DFT results

DFT-r2SCAN run on zinc-blende GaP [F-43m], Pt on Ga's site, net spin 0 μB at charge -1 and 1 μB at charge -2 (remark: the spin is unsure; a lower electronic state was found; such values missed their lab check) finished: energy released on relaxing charge state -1 from the equilibrium geometry of charge state -2 to its own = 0.25 eV, HR factor, q = -1, starting at the q = -2 geometry = 18, effective mode energy in charge state -1, one-dimensional -1/-2 configuration coordinate = 13 meV, energy released on relaxing charge state -2 from the equilibrium geometry of charge state -1 to its own = 0.19 eV, HR factor, q = -2, starting at the q = -1 geometry = 16, effective mode energy in charge state -2, one-dimensional -1/-2 configuration coordinate = 10 meV